Calculated properties

When MoCl₅(g) + 13/2 SiH₂I₂(g) → MoSi₂(s) + 5/4 SiCl₄(g) + 13/4 SiI₄(g) + 13/2 H₂(g) is calculated with optB88-vdW//rev-vdW-DF2 (remark: this method missed its lab check, putting depositions too far uphill), the electronic reaction energy is -4.44 eV, the reaction free energy with each gas at 1 bar (200 °C) is -5.57 eV, the reaction free energy with each gas at 1 bar (300 °C) is -5.76 eV and the reaction free energy with each gas at 1 bar (400 °C) is -5.97 eV.
We ran LAK on r2SCAN geometries on an O atom (bonded to 1 In and 2 Zn; to 1 In and 3 Zn without the defect; 3.53 Å from the defect) at interstitial H (charge +1; as a hydroxyl; nearest metals Zn at 2.6 Å, Ga at 2.7 Å, In at 2.7 Å, Zn at 2.7 Å and Zn at 2.8 Å) in amorphous InGaZnO4 (cooled at 270 K/ps) (remark: such values missed their lab check; a learned potential made the glass) and found that its quadrupole coupling C_Q of ¹⁷O is 3.96 MHz.
We ran LAK on r2SCAN geometries on an O atom (bonded to 3 Ga; 3.06 Å from the defect) at an O vacancy holding two H (charge +2; as one H on metal and a hydroxyl; the missing O was bonded to 4 Ga; nearest metals Ga at 1.8 Å, Ga at 2.1 Å, Ga at 2.2 Å, Ga at 2.4 Å and Ga at 3.3 Å) in amorphous Ga2O3 (remark: such values missed their lab check; a learned potential made the glass) and found that its quadrupole coupling C_Q of ¹⁷O is 6.24 MHz.
We ran HSE06 on r2SCAN geometries on an In atom (neighbours O at 2.05, 2.05, 2.12, 2.19 and 2.20 Å; nearest metal Ga at 3.13 Å; 2.35 Å from the defect) at an O vacancy (charge +1; the missing O was bonded to 1 In and 2 Ga; nearest metals Ga at 1.8 Å, Ga at 1.9 Å, In at 2.3 Å, In at 3.5 Å and Ga at 3.6 Å) in amorphous In-Ga oxide (In:Ga = 1:1) (remark: a learned potential made the glass; this form is never the stable one in HSE06) and found that its net s spin on the atom (in its PAW sphere) is -0.001 electrons, its net p spin on the atom (in its PAW sphere) is 0.000 electrons and its net d spin on the atom (in its PAW sphere) is 0.002 electrons.
When COOH adsorbed on a (0001) ruthenium surface already carrying 1.9 ethylcyclopentadienyl ligands per square nanometer (slab cell with a surface area of 1.59 nm²) is calculated with rev-vdW-DF2 (remark: this method missed its lab check on clean surfaces; the clean surface's cell may differ in width), the change in adsorption energy from the clean surface (positive if weaker) is 0.01 eV.
We ran DD-RSH-CAM on magnesium in an interstitial position in tungsten(VI) oxide (WO₃) in P2₁/c (remark: a lower state may be missing; a less sure level; this method missed its lab check) and found that its transition level above valence band (+2/+1) is 3.45 eV and its transition level below conduction band (+2/+1) is 0.42 eV.
When the aqueous cleavage of the Si-O bond of Si(CH3)2F-OSiH3 (a cluster model of a low-k organosilicate) by H3PO4 (3 further explicit waters, etchant at 1 mol/L, associative path) is calculated with ωB97M-V/C-PCM//B3LYP-D4 (remark: this method missed its lab check; the change with temperature is unreliable), the log10 of the Eyring rate per bond in s⁻¹ (80 °C, 1 mol/L of etchant) is -3.1 and the log10 of the Eyring rate per bond in s⁻¹ (160 °C, 1 mol/L of etchant) is -2.2.
We ran TASK on r2SCAN geometries on 3C-SiC (space group F-43m) with 1.56% of the Si atoms replaced by N (7.6×10²⁰ cm⁻³) (ordered doping, neutral 3m-symmetry centers, lattice parameters constrained to undoped r2SCAN values, excluding spin-orbit coupling) (remark: not checked against measurements) and found that its shift of the valence band edge on doping (aligned at the host's cores) is 0.004 eV, its spectral weight kept by the valence band edge is 83 %, its share of the valence band edge on N is 1.0 %, its spin splitting of the valence band edge (minority minus majority) is -0.092 eV, its shift of the conduction band edge on doping (aligned at the host's cores) is 0.054 eV and its spectral weight kept by the conduction band edge is 87 %.
We ran ωB97M-V//ωB97X-D3(BJ) on gaseous SiMe(nPr) (name: methyl(propyl)silicon) (remark: not checked against measurements) and found that its adiabatic electron affinity is 0.37 eV.
When the reaction [C5H14NSi]* + Ta(NMe2)5 → NMe2* + [C5H14NSi]Ta(NMe2)4* (Ta(NMe2)5 = pentakis(dimethylamido)tantalum) at a full inhibitor layer of (dimethylamino)trimethylsilane (bound by SiMe3(NMe2) → SiC5H14N* + ½ H2; 2.0 per nm²) on clean W(110) (at a gas pressure of 10 Pa, in a 1.48 nm² simulation cell) is calculated with transition-state theory on rev-vdW-DF2//r2SCAN+rVV10 (remark: not checked against measurements; from a constrained structure, not a true saddle; with estimated vibrations), the log10 of the rate constant of the reaction from the adsorbed state in s⁻¹ (250 °C) is -33.6.
When SiH₄* + Br* → SiH₃* + HBr* on Mo(110) predosed to 3.6 Br per nm² (slab cell with a surface area of 1.12 nm²) is calculated with r2SCAN+rVV10//rev-vdW-DF2 (remark: not checked against measurements; an adsorbed state may be short-lived; it may split as it lands), the reaction energy (each species adsorbed separately) is 1.97 eV.
When a Ga atom (bonded to 4 O at 1.83 to 1.88 Å) (the higher in coupling of 2 such) in amorphous In-Ga-Zn oxide (In:Ga:Zn = 2:2:1) (defect-free, quenched sample 1) is calculated with DFT (r2SCAN) (remark: such values missed their lab check; a learned potential made the glass), the quadrupole coupling C_Q of ⁷¹Ga is -11.8 MHz and the field-gradient asymmetry η is 0.77.
We ran a collision-limit estimate on PBE0-D3(BJ) on the gas-phase reaction Hf(vinyl)Cl3 → HfCl3 + vinyl (remark: not checked against measurements) and found that its log10 of an upper bound on the high-pressure rate constant in s⁻¹ (200 °C) is -19.9, its log10 of an upper bound on the high-pressure rate constant in s⁻¹ (300 °C) is -13.2 and its log10 of an upper bound on the high-pressure rate constant in s⁻¹ (400 °C) is -8.5.
When the gas-phase dissociation BrNO⁻ (in loosely held pieces) → NO + Br⁻ is calculated with ωB97M-V//ωB97X-D3(BJ) (remark: not checked against measurements), the dissociation energy at 0 K is 0.15 eV.
When V_O in a-In-Ga-Zn-O (In:Ga:Zn = 1:1:2) (mean over samples, Fermi level at the conduction band minimum, against ½O₂) is calculated with hybrid DFT (HSE06) (remark: a learned potential made the glass; not checked against measurements), the lowest formation energy plus long-range migration barrier (charge +2) is 3.73 eV.
When gaseous GaCl2(OMe)⁻ (doublet, anion of: dichloro(methoxo)gallium) is calculated with ωB97X-D3(BJ), the zero-point energy is 1.180 eV, the lowest harmonic wavenumber is 54 cm-1 and the highest harmonic wavenumber is 3024 cm-1.
When an In atom (neighbours O at 2.03, 2.10, 2.14, 2.24 and 2.35 Å; nearest metal In at 2.83 Å; 2.26 Å from the defect) at an O vacancy (charge +1; the missing O was bonded to 3 In; nearest metals In at 1.8 Å, In at 2.3 Å, In at 2.7 Å, In at 3.8 Å and In at 3.9 Å) in a-InGaZnO (In:Ga:Zn = 4:1:1) is calculated with DFT (r2SCAN) (remark: not checked against measurements; a learned potential made the glass; it may ionize in a larger cell; this method's Ga and In couplings were 30 to 70% too small in two measured radicals; the isotropic part lacks core polarization; this form is never the stable one in HSE06), the isotropic ¹¹⁵In hyperfine coupling is 1235 MHz, the principal ¹¹⁵In hyperfine value (smallest in size) is 1201 MHz, the principal ¹¹⁵In hyperfine value (middle in size) is 1203 MHz and the principal ¹¹⁵In hyperfine value (largest in size) is 1301 MHz.
We ran r2SCAN+rVV10 on the band of the Mo-N stretch of N bonded to Mo and Si (mixed with the twist of NH2 bonded to two Si; Si-N stretch of N bonded to Mo and Si; one mode per cell) at the reacting site before the step N-MoF5* + N2H4 → N-MoF4(NHNH2)* + HF (earlier: MoF6 binds at N-H and loses F as HF; one surface proton had also moved) on β-Si₃N₄(0001) with surface densities of 6.0 nm⁻² for NH₂ and 6.0 nm⁻² for NH (1.5 nm² per periodic cell) and found that its mean length of the stretching bonds is 1.768 Å, its Cartesian force constant between the bond's two atoms (along the bond) is 31.6 eV/Å² and its share of the named motion in the band is 30 %.
We ran r2SCAN+rVV10 on the 180° domain wall on (21-30) in wurtzite BN (an IDB* with a kink every 2½ cells, whose step moves those kinks, at -2% biaxial strain across the polar axis) and found that its mean bond length of B (inside a domain) is 1.544 Å, its mean bond length of B (at the wall) is 1.536 Å and its mean bond length of B (at the moving wall's transition state) is 1.532 Å.
When copper (Cu) in Fm3̄m (stretched along [100] with all other stress components relaxed to a constant 4 GPa hydrostatic pressure, stress and strain in excess of their hydrostatic values) is calculated with RPBE (remark: past the first instability in r2SCAN), the true tensile stress (at 25% tensile strain) is 22.4 GPa, the true tensile stress (at 27.5% tensile strain) is 23.6 GPa, the true tensile stress (at 30% tensile strain) is 24.5 GPa, the true tensile stress (at 32.5% tensile strain) is 25.2 GPa, the true tensile stress (at 35% tensile strain) is 25.6 GPa and the true tensile stress (at 37.5% tensile strain) is 25.8 GPa.
We ran DFT (r2SCAN) on a Si DB with three O nearest neighbours near the interface of SiO₂/4H-SiC, polar faces (4.6 Å from interface 1 on the amorphous SiO₂ side, Si-face (0001) 4H-SiC/SiO₂ interface) (remark: one site in one model; the same calculation in HSE06 missed its lab check) and found that its effective correlation energy U (charge 0) is 1.22 eV.
We ran r2SCAN+rVV10//rev-vdW-DF2 on the reaction Cu(acac)2* → Cu(CH3C(O)CHC(CH2)O)(acac)* + H* on Al-terminated θ-CuAl2(001) precovered with 3.8 CH3 per nm² (1.83 nm² cell, acac: acetylacetonate) (remark: the same calculation in rev-vdW-DF2 missed its lab check on clean surfaces' barriers; the surface itself rearranges; it may split as it lands; the search may have missed a lower arrangement of the layer) and found that its activation barrier from the adsorbed reactant is 1.01 eV.
When a Zn atom (bonded to 4 O at 1.94 to 2.03 Å) in a-InGaZnO (In:Ga:Zn = 5:1:3) (sample 3, generated by quenching, no defect introduced) is calculated with LAK on r2SCAN geometries (remark: such values missed their lab check; a learned potential made the glass), the quadrupole coupling C_Q of ⁶⁷Zn is 21.4 MHz.
When an O atom (neighbours Zn at 2.00 Å (which has 4 O), Zn at 2.06 Å (5 O), In at 2.13 Å (5 O), In at 2.19 Å (6 O); H at 2.25 Å; 2.24 Å from the defect) at interstitial H (charge 0; as H on metal; nearest metals Zn at 1.8 Å, Zn at 1.8 Å, Zn at 1.9 Å, Zn at 2.8 Å and In at 3.2 Å) in amorphous InZnO_x (In/Zn = 1/2) is calculated with LAK on r2SCAN geometries (remark: a learned potential made the glass; this form is never the stable one in HSE06), the net s spin on the atom (in its PAW sphere) is 0.005 electrons and the net p spin on the atom (in its PAW sphere) is 0.094 electrons.